* PbInClI2, Te_{I} in a sheet, 25% Te: GGA-PBEsol (remark: doubtful) total spin moment ms of the cell 0.334 μ_B, max. atomic spin moment ms 0.079 μ_B
* cubic AlRhIrMg in F-43m, cubic, (110) surface, 4.3 Å film: LDA (remark: doubtful: it includes the strain energy of another functional's geometry) specific surface energy 2.23 J/m2
* rhombohedral Zn2Hf3Y2 in R3m, rhombohedral: r²SCAN DOS within ~0.4 eV of EF 0.646 states/eV per atom
* Si2PN in P2/m: SCAN (remark: doubtful: it includes the strain energy of another functional's geometry) mixing enthalpy with respect to Pnnm SiN and Pnnm SiP 259.1 meV atom⁻¹
* BaMgAu in P31m, neutral Mg interstitial, 27-atom cell, from the pure elements: HSE (remark: doubtful: it includes the strain energy of another functional's geometry) defect formation energy 1.42 eV
* cubic InCu6O8Cl in Fm-3m, cubic, neutral B_{i}, 32-atom cell: GGA-PBEsol DOS within ~0.4 eV of EF 0.431 states/eV per atom
* Ta3TiC3Si in Cm, neutral Ta vacancy (site 3 of 3), 24-atom cell: GGA-PBEsol average nearest-neighbor outward relaxation at the defect site 0.073 angstrom, maximum host-atom displacement Δr_max 0.253 angstrom
* rhombohedral CaRbCl3 in R3c, rhombohedral: HISS calculated largest energy gap near the Fermi level 7.291 eV, calculated energy gap between occupied and unoccupied states 7.291 eV
* Ruddlesden–Popper V2Sr3O7, Sc_{Sr} (9-fold site), 1 in 12: r²SCAN lattice parameter a 3.846 angstrom, lattice constant c 20.05 angstrom, mean distance between the dopant and its 9 nearest neighbours 2.541 angstrom, ΔV_atom/V_atom 0.784 %
* tetragonal AgPdZr in I4mm, tetragonal, (110) surface, 4.9 Å film: rev-vdW-DF2 work function φ 4.37 eV
* Nb2WSiGe in Pmc21: GGA-PBEsol bulk modulus K 217 GPa
* Pd4Cu5 in I4/mmm, (110) surface, 11.3 Å film: HSE calculated bandgap 0.00 eV
* trigonal Pd2Ge in P31m, trigonal: r2SCAN+D3(BJ) DOS within ~0.4 eV of EF 0.218 states/eV per atom
* rhombohedral LuFrS2 in R-3m, rhombohedral, (11-20) surface, 6.0 Å film: HSE ionization potential 4.29 eV
* trigonal Ir2CaO6 in P-31m, trigonal, (11-20) surface, 7.9 Å film: r²SCAN electron affinity χ 5.69 eV
* hexagonal GaAgV4C2 in P-6m2, hexagonal, P_{C}, 1 in 8: r²SCAN DOS within ~0.4 eV of EF 0.638 states/eV per atom
* monoclinic ordered In0.5Ga0.5S in P21/m, monoclinic, (010) surface, 11.0 Å film: r2SCAN+D3(BJ)-ATM electron affinity χ 3.58 eV
* monoclinic MgSbSe2Br in C2/m, monoclinic, (110) surface, 11.3 Å film: HSE average nearest-neighbor distance ⟨dNN⟩ 2.570 angstrom, height difference between the highest and lowest nuclei in the film 10.61 angstrom, minimum interatomic distance 2.491 angstrom
* tetragonal ZrYAs in P4/nmm, tetragonal, (100) surface, 10.2 Å film: AM05 work function φ 2.87 eV
* orthorhombic InAg2Mg8 in Imm2, orthorhombic, (010) surface, 7.1 Å film: MACE-MPA-0 (machine-learned potential) specific surface energy 0.68 J/m2
* cubic Ti3Si in Pm-3n, cubic: LDA DOS within ~0.4 eV of EF 1.449 states/eV per atom
* Ni2GaS3 in Cc, neutral Ga-on-Ni antisite (site 2 of 2), 36-atom cell: rMS-RPBEl DOS within ~0.4 eV of EF 0.711 states/eV per atom
* CaLa2O4 in Fd-3m, F substituting for O, 1 in 16: HSE calculated largest energy gap near the Fermi level 3.994 eV, calculated energy gap between occupied and unoccupied states 1.010 eV, total spin moment ms of the cell 1 μ_B, max. atomic spin moment ms 0.080 μ_B
* monoclinic GaIn4AlP4As2 in Cm, monoclinic: MVS effective mass of electrons 0.16 m₀
* monoclinic ordered ScTa0.5Nb0.5O4 in P2, monoclinic: SCAN calculated largest energy gap near the Fermi level 4.143 eV, calculated energy gap between occupied and unoccupied states 4.143 eV
* trigonal InCuAg4 in P3m1, trigonal, (11-20) surface, 7.3 Å film: HSE (remark: doubtful: it includes the strain energy of another functional's geometry) specific surface energy 0.68 J/m2
* monoclinic ordered Al0.75Ga0.25Te0.5Se0.5 in Cm, monoclinic: r2SCAN+D3(BJ) (remark: doubtful) effective mass of electrons 0.40 m₀
* trigonal Mo2WTaC4 in P3m1, trigonal, (11-20) surface, 4.4 Å film: PET-OMat-S (machine-learned potential) specific surface energy 3.29 J/m2
* rhombohedral Ga2ZnPdSc4 in R-3m, rhombohedral, (11-20) surface, 4.7 Å film: GGA-PBEsol work function φ 3.63 eV
* Nb8TaAl3Mo4 in Pm-3m: GGA-PBEsol (remark: doubtful) mixing enthalpy with respect to Fm-3m Nb2AlMo and Fm-3m Nb2TaMo -25.77 meV atom⁻¹
* trigonal Sn2AuCo in P-3m1, trigonal, Cu_{Au}, 11.1% Cu: HSE DOS within ~0.4 eV of EF 0.404 states/eV per atom
* cubic Zn3Hf3N in Fd-3m, cubic, Pb_{Hf}, 1 in 12: GGA-PBEsol DOS within ~0.4 eV of EF 0.552 states/eV per atom